Computed values

LuPdGa2 in Cmcm, (010) surface by RPBE → RPBE ΔE_ads(*H) 0.04 eV, RPBE ΔE_ads(*S) -1.86 eV, RPBE adsorption energy difference E_ads(H) − E_ads(S) 1.90 eV
AlFe3Zr2(0001) surface in P63/mmc by RPBE → RPBE ΔE_ads(*H) -0.645 eV
rutile rhodium(IV) oxide(110) surface by RPBE → RPBE ΔE_ads(*H) -1.68 eV
CuLi2Mg2(01-12) surface in R-3m by RPBE → RPBE ΔE_ads(*H) -0.31 eV
Ti3Ge in I-4, (110) surface by RPBE → RPBE ΔE_ads(*H) -0.95 eV
Pt2Si3(10-10) surface in P63/mmc by RPBE → RPBE ΔE_ads(*H) -0.526 eV, adsorption energy of CO calculated with the RPBE functional -0.51 eV, ΔE(*H) − ΔE(*CO) (GGA-RPBE) -0.02 eV
BiCu3S4(010) surface in Pmn21 by RPBE → RPBE ΔE_ads(*H) -0.32 eV
TiTaN in P3m1, (01-11) surface by RPBE → RPBE ΔE_ads(*H) -1.11 eV, adsorption energy of OH calculated with the RPBE functional -1.778 eV, ΔE(*H) − ΔE(*OH) (GGA-RPBE) 0.67 eV